r2SCAN meta-GGA gives Mg$_{11}$Pd$_{4}$Pt$_{9}$ (space group Cmmm, No. 65) a V/N of 16 Å³ per atom.
r2SCAN meta-GGA predicts that NiCuSn$_{2}$ (space group P2$_{1}$/m, No. 11) has a V/N of 17 Å³ per atom.
r2SCAN meta-GGA predicts that Y$_{2}$HfCo$_{2}$ (space group Immm, No. 71) has a V/N of 20 Å³ per atom.
r2SCAN+rVV10 gives RbBa$_{2}$Cl$_{5}$ (space group Immm, No. 71) a V/N of 34 Å³ per atom.
r2SCAN meta-GGA predicts that MgHfNi$_{2}$Bi$_{2}$ (space group I$\bar{4}$2d, No. 122) has a V/N of 20 Å³ per atom.
r2SCAN+U gives Fr$_{3}$WF$_{8}$ (space group I$\bar{4}$2m, No. 121) a V/N of 20 Å³ per atom.
r2SCAN meta-GGA gives Zr$_{4}$ZnC$_{2}$Sb (space group P$\bar{6}$m2, No. 187) a V/N of 18 Å³ per atom.
r2SCAN meta-GGA gives Mg2Rh3O8 (space group C2/m) a V/N of 11 Å³ per atom.